Simulation summary

At the r2SCAN on HSE06 geometries level, C on the O site in zinc oxide (ZnO) (charge +1, spin 3/2, about C3v symmetry, nucleus: Zn with 4 O at 1.96 to 1.99 Å, 3.81 Å from the atom with the most spin, mean of 6 alike) (remark: this charge is never the stable one; the sign means little, as η is near 1) shows a quadrupole coupling eQVzz/h of ⁶⁷Zn of 3.84 MHz.